First-principles data

Ca<sub>7</sub>NbSi<sub>4</sub>O<sub>17</sub>F [Pc, No. 7] | r²SCAN (remark: signs depend on the cell's orientation) | second-harmonic coefficient (d11) 0.16 pm/V | second-harmonic coefficient (d13) 0.15 pm/V | second-harmonic coefficient (d32) -0.15 pm/V | second-harmonic coefficient (d33) -0.12 pm/V | second-harmonic coefficient (d12) 0.11 pm/V | second-harmonic coefficient (d31) 0.07 pm/V
MoO<sub>2</sub>Cl<sub>2</sub>·H<sub>2</sub>O [Pmn2<sub>1</sub>, No. 31] | r²SCAN (remark: signs depend on the cell's orientation) | second-harmonic coefficient (d31) -2.06 pm/V | second-harmonic coefficient (d33) -1.57 pm/V | second-harmonic coefficient (d32) -1.49 pm/V
Al<sub>17</sub>O<sub>21</sub>N<sub>3</sub> [P1, No. 1] | r²SCAN (remark: signs depend on the cell's orientation) | second-harmonic coefficient (d23) -0.03 pm/V | second-harmonic coefficient (d16) -0.02 pm/V | second-harmonic coefficient (d33) -0.01 pm/V | second-harmonic coefficient (d14) 0.01 pm/V
Zn3ScAlO6 [R3m] | r²SCAN (remark: signs depend on the cell's orientation) | second-harmonic coefficient (d31) 0.94 pm/V | second-harmonic coefficient (d22) 0.13 pm/V | second-harmonic coefficient (d33) 0.02 pm/V